lone Mg adatom on Ti-terminated TiN(111) with nothing else adsorbed by rev-vdW-DF2 (remark: the same calculation in r2SCAN+rVV10 missed its lab check on barriers; the program warned about an electronic state) -> hopping diffusion barrier in the easiest direction 0.050 eV
sinoite (Si₂ON₂), W interstitial defect (Wᵢ) by DD-RSH-CAM (remark: a lower state may be missing; spin-orbit coupling matters here, and is left out; less sure for a partly filled d or f shell; the carriers may be the host's own; a charge may not be stable; the host's gap may be too wide; this method missed its lab check) -> transition level above valence band (-3/-4) 7.66 eV, transition level below conduction band (-3/-4) 0.45 eV
CC(O)O/Ir(111) adsorption system by r2SCAN+rVV10//rev-vdW-DF2 (remark: the same calculation in rev-vdW-DF2 missed its lab check) -> formation energy (against CH4(g), H2O(g) and H2(g)) 3.70 eV
GaN(0001̄):H, reaction Al(CH3)3(g) + H* → Al(CH3)2* + CH4(g) (exchange with a surface group; the molecule's C atom bonds to the surface group's H atom, and the rest of the molecule stays on the surface) at a surface N atom, fractional H surface coverage 0.75, slab supercell with 1.05 nm² surface area per side by rev-vdW-DF2//r2SCAN+rVV10 (remark: not checked against measurements) -> activation barrier (from the adsorbed state) 1.28 eV, transition-state energy (relative to the separated reactants) -0.76 eV, reverse barrier (from the adsorbed products) 0.99 eV
alpha-MoB, after r2SCAN structural relaxation by LAK + Boltzmann transport with a constant mean free path (remark: the same calculation in r2SCAN missed its lab check) -> ordinary weak-field Hall coefficient at 295 K (negative if electron-like) (field along a) -1.15 ×10⁻¹⁰ m³/C, ordinary weak-field Hall coefficient at 295 K (negative if electron-like) (field along c) -0.677 ×10⁻¹⁰ m³/C, ordinary weak-field Hall coefficient at 295 K (negative if electron-like) (averaged over directions) -0.994 ×10⁻¹⁰ m³/C
loss of hydrogen to the surface, cyclo[C(CH₂CH₃)CH₂CH₂CH₂CH]* → cyclo[C(CH₂CH₃)CH₂CH₂CHCH]* + H*, on Ru/Si-terminated CsCl-type RuSi(110) by harmonic transition-state theory on RPBE//rev-vdW-DF2 (remark: the reactant is unbound in this method, so this means little) -> log10 of the forward rate constant in s⁻¹ (200 °C) 2.2, log10 of the forward rate constant in s⁻¹ (300 °C) 4.1, log10 of the forward rate constant in s⁻¹ (400 °C) 5.4
monoclinic Ga₂O₃, C at the O position (CO), charge +1, spin 1/2, on the O site with 3 Ga at a mean 1.87 Å, about Cs symmetry, nucleus: O with 1 C at 1.45 Å and 2 Ga at 1.99 to 2.00 Å, 1.45 Å from the atom with the most spin by PBEsol on HSE06 geometries (remark: this charge is never the stable one) -> isotropic ¹⁷O hyperfine coupling a -2.70 MHz, axial ¹⁷O hyperfine coupling b (A∥ = a + 2b) -11.4 MHz, quadrupole coupling eQVzz/h of ¹⁷O -6.86 MHz, net spin on the atom (in its Voronoi cell) 0.066 electrons
Cl adatom on Si-terminated tetragonal WSi₂(112) by rev-vdW-DF2 (remark: this method missed its lab check on binding energies) -> harmonic free energy of adsorption at 10 Pa (200 °C) -2.84 eV, harmonic free energy of adsorption at 10 Pa (300 °C) -2.64 eV, harmonic free energy of adsorption at 10 Pa (400 °C) -2.44 eV
polar orthorhombic (Pca21) Hf0.5Zr0.5O2 with Ti on 6.25% of the cation sites, (111) film at 0% biaxial strain, one quasi-random Hf15Zr15Ti2O64 cell, lowest unconstrained path found for polarization reversal in 32 formula units by r2SCAN+rVV10 -> volume per cation site (at the transition state) 33.40 Å³, calculated band gap (at the transition state) 3.79 eV
gaseous WOCl3, name: trichlorooxotungsten by CCSD(T)//ωB97X-D3(BJ) (remark: not checked against measurements) -> vertical ionization energy 8.35 eV, adiabatic ionization energy 8.00 eV, vertical electron affinity 1.94 eV, adiabatic electron affinity 2.42 eV, anion vertical detachment energy 2.83 eV
ordered Hf₀.₅Zr₀.₅O₂ (Pc), Si at the Hf position (SiHf), polar orthorhombic phase, Hf and Zr in alternate (001) planes, charge +1, spin 1/2, about C1 symmetry, nucleus: Si with 4 O at 1.62 to 1.70 Å and 1 Zr at 2.94 Å, part of the defect, 3.3 Å from the atom with the most spin by HSE06 (remark: the isotropic part lacks core polarization) -> isotropic ²⁹Si hyperfine coupling a 0.56 MHz, axial ²⁹Si hyperfine coupling b (A∥ = a + 2b) -0.35 MHz
SiO₂ glass of ordinary density modelled by the bond-switching method, reaction Si-O + H2O → Si-OH + H-O of one molecule with one Si-O bond, single typical site: bond length 1.61 Å, Si under attack with 4 O neighbors, departing O with 2 Si neighbors and a bond angle of 166° by PBE0-D3(BJ) on r2SCAN+rVV10 geometries (remark: the glass is a bond-switching model) -> calculated gap of the cell at Γ (before the molecule comes) 8.31 eV, calculated gap of the cell at Γ (with the molecule beside it, before it reacts) 7.66 eV
c-In₂O₃, Ag interstitial defect (Agᵢ), each chemical potential set to the energy per atom of the pure element by r2SCAN with HSE06 band edges (remark: a lower state may be missing; not checked against measurements) -> formation energy with Fermi level in mid gap 2.20 eV, most stable charge with Fermi level in mid gap 1 e
HF on bare tetragonal rutile SnO₂(110), coverage 0.78 per nm², reacted: split into F (on Sn) and H (on O), 1 F-H bond opened by r2SCAN+rVV10 -> nonlocal dispersion term of the adsorption energy -0.12 eV
bilayer of H-WSTe (Te-W-S from the bottom) on MoSe2 sliding from AbA BcB to AbA CaC stacking, anion positions in capital letters, lowest plane first, strained to remove the lattice mismatch by LDA (remark: not checked against measurements) -> peak interlayer shear stress (out of AbA CaC stacking) 692 MPa
amorphous In-Zn oxide (In:Zn = 1:1), O atom (bonded to 2 In and 2 Zn; to 3 In and 1 Zn without the defect; 3.79 Å from the defect) at interstitial H (charge +1; as a hydroxyl; nearest metals Zn at 2.2 Å, Zn at 2.4 Å, Zn at 2.5 Å, In at 2.6 Å and In at 2.7 Å) by LAK on r2SCAN geometries (remark: such values missed their lab check; a learned potential made the glass; includes a lasting rearrangement of the glass; the sign means little, as η is near 1) -> quadrupole coupling C_Q of ¹⁷O -1.67 MHz